Formula, Space group, Functional, Unscreened intraband plasma energy [eV], Smallest principal value of unscreened ħω_p [eV], Lowest-energy plasmon [eV], Interband threshold energy E_ib [eV], Percentage of solar radiation absorbed by an opaque slab [%], Visible light transmission (VLT) through a 10 nm film [%]
BiRhTe, Pmn21, r2SCAN, 2.48, 2.00, 17.63, 0.42, 47, 18